DFT results

K single atom + V_S(top) in free-standing 1T-PtS₂ monolayer / rev-vdW-DF2 on r2SCAN+rVV10 geometries (remark: the same calculation in r2SCAN+rVV10 missed its lab check) / binding strength at the deepest site, measured from the isolated atom (positive if bound): 2.77 eV / transition-state energy for penetration relative to the free atom: 2.17 eV / ΔE at the most stable site, relative to an adatom on the defect-free sheet: -0.77 eV / energy of the penetration transition state referenced to the adatom on the pristine sheet: 4.18 eV
single Rh atom on freestanding monolayer 1H-MoS₂ with an O_S substitutional defect in the upper face / r2SCAN+rVV10 (remark: this method missed its lab check) / binding strength at the deepest site, measured from the isolated atom (positive if bound): 2.99 eV / transition-state energy for penetration relative to the free atom: 0.82 eV / energy relative to bulk Rh at its deepest site: 2.80 eV / energy of the penetration transition state referenced to bulk Rh: 6.61 eV / ΔE at the most stable site, relative to an adatom on the defect-free sheet: -0.01 eV / energy of the penetration transition state referenced to the adatom on the pristine sheet: 3.81 eV